Computed values

Within r2SCAN on HSE06 geometries, Ni on Ti's site in anatase TiO2 [I41/amd] (charge +1, spin 1/2, about Cs symmetry, nucleus: Ti with 6 O at 1.81 to 2.17 Å, 2.17 Å from the atom with the most spin) (remark: hardly checked against measurements for such a metal; a lower, rearranged state exists; in a test radical the isotropic part was over 25% off the all-electron value) is found to have a ⁴⁷Ti Fermi contact term a_iso of 3.13 MHz and a dipolar hyperfine constant T for ⁴⁷Ti (A∥ = a_iso + 2T) of 0.12 MHz.

Within HSE06, the Rh_Si defect in 4H-CSi (4H polytype, charge 0, spin 1/2, on the hexagonal site of Si, about Cs symmetry, nucleus: Si with 4 C at 1.84 to 1.89 Å, 3.12 Å from the atom with the most spin, mean of 2 alike) (remark: the isotropic part lacks core polarization) is found to have a ²⁹Si HFC Axx (principal value of smallest magnitude) of 10.7 MHz, an intermediate-magnitude principal value of the ²⁹Si hyperfine tensor of 12.1 MHz and a largest-magnitude principal component of A(²⁹Si) of 12.2 MHz.